Computed values

At the r2SCAN+rVV10 level, one He atom in densified non-crystalline SiO2 (at one cell's bottleneck, in a ring of 6 Si and 6 O atoms, centred 1.85 Å from the nearest atom of the undisturbed glass, closest contact He to O 2.13 Å) (remark: the glass is a bond-switching model) shows a length of the hop over the barrier of 3.8 Å, a largest net move of an atom of the glass in the hop over the barrier of 0.2 Å, a barrier of that single hop from its shallower side (at coarser settings) of 0.54 eV and a barrier of that single hop from its deeper side (at coarser settings) of 0.55 eV.